non-crystalline HfO2 with 6.7 surface OH groups per square nanometer, reaction Hf(NO3)4 → Hf(NO3)3* + NO3* at a full inhibitor layer of acetic acid (bound by AcOH + OH* → C2H3O2* + H2O; 6.7 per nm²), supercell area 1.19 nm², p_gas = 10 Pa by transition-state theory on HSE06-D3(BJ)//r²SCAN+rVV10 (remark: not checked against measurements; a higher saddle may lie on the way; a surface atom is drawn up, over an unknown barrier; no saddle was found; one patch of a glass that a learned potential made; the product can fall back, so it assumes a further step that takes 1 s; the products lie above the transition state; with estimated vibrations) -> lg(r_net / s⁻¹) per site, competing pathways excluded, T = 150 °C -28.8, lg(r_net / s⁻¹) per site, competing pathways excluded, T = 250 °C -24.4, lg(r_net / s⁻¹) per site, competing pathways excluded, T = 350 °C -23.0
AlN(0001), with NH2 on three in four of the top Al atoms and NH3 on the rest, carrying the product of N-H* + MoO2(acac)2 → N-MoO(OH)(acac)2*, reaction MoO(OH)(acac)2* + H2 → MoHO(OH)(acac)* + Hacac, supercell area 1.00 nm², p_gas = 10 Pa by transition-state theory on r²SCAN+rVV10 (remark: not checked against measurements; the polar slab has an unscreened field; the precursor's own reaction is doubtful; with estimated vibrations) -> k_B T² d ln k_des/dT for the gaseous product at 250 °C 0.81 eV, log10 of the pre-exponential factor for product desorption in s⁻¹ at 250 °C 17.2, log10[k_des(product) (s⁻¹)] at 250 °C 9.4